Calculated properties

[PBEsol] CdZnSe2 (R3m), +3% biaxial strain in the (0001) plane: strain normal to the (0001) plane = -2.229 %